DFT results

AuPtNi2 (Pmmm, no. 47)
functional: r²SCAN
V/N: 14 Å^3/atom

CuPt4Pd7 (P-3m1, no. 164)
functional: r²SCAN
saturation magnetic polarisation J_s: 0.19 T
spin polarization ratio at the Fermi level: -29 %

BaS2 (Immm)
functional: r2SCAN+rVV10
hull distance: 49 meV atom⁻¹
cohesive energy E_c: 4.44 eV/atom
volumetric mass density: 3.71 g/cm^3
expt.: BaS2 (YbS2 type, C2/c): density = 3.84 g/cm³ (single crystal, X-ray density, X-ray diffraction)

Co3MnAs4 (P2/m, no. 10)
functional: r²SCAN
elastic modulus c46: -4.2 GPa

Sr3Fe2Se6O18 (R-3c, no. 167)
functional: r2SCAN+U shifted to the HSE06 gap
RI (long-wavelength limit): 1.87
electronic dielectric constant: 3.49
index of refraction at 589 nm: 1.92
long-wavelength Δn: 0.126
birefringence value (Δn) at λ = 589 nm: 0.138
Abbe number V_d: 22

W3Ta2 (P4/mmm, no. 123)
functional: r²SCAN
R(450 nm): 50 %
R(550 nm): 51 %
R(633 nm): 57 %
R(650 nm): 58 %

VAuTlCl6 (P1, no. 1)
functional: r2SCAN+U+rVV10 shifted to the HSE06 gap
index of refraction at 65° to the a-axis for a wavelength of 589 nm: 2.12
589 nm refractive index along an indicatrix axis inclined at 26° to b: 2.15
index of refraction at 38° to the a-axis for a wavelength of 589 nm: 2.54

TaBiS4 (C2/m, no. 12)
functional: r2SCAN+rVV10
elastic modulus c44: 49.2 GPa
elastic modulus c55: 30.8 GPa
elastic modulus c66: 18.1 GPa
elastic modulus c15: -13.6 GPa
elastic modulus c25: -4.6 GPa
elastic modulus c35: -36.4 GPa

Bi2MgSrBa (Cmc21, no. 36)
functional: r2SCAN+rVV10
modulus of the strontium nuclear quadrupole coupling e²Qq/h: 19.8 MHz
highest nuclear quadrupole resonance frequency of strontium: 3.29 MHz
electric field gradient V_zz at Mg: 0.75 ×10²¹ V/m²
EFG asymmetry (Mg): 0.97
modulus of the magnesium nuclear quadrupole coupling e²Qq/h: 3.61 MHz
highest nuclear quadrupole resonance frequency of magnesium: 0.959 MHz

Al5Mn2Zr (I4/mmm, no. 139)
functional: r²SCAN
V/N: 15 Å^3/atom

NiMg2Ca2As3 (P63/mmc, no. 194)
functional: r²SCAN
V/N: 22 Å^3/atom

CoFeP (Pnma, no. 62)
functional: r²SCAN
mean atoms-in-molecules (AIM) charge on Fe: 0.60 e
mean atoms-in-molecules (AIM) charge on Co: 0.01 e
mean atoms-in-molecules (AIM) charge on P: -0.61 e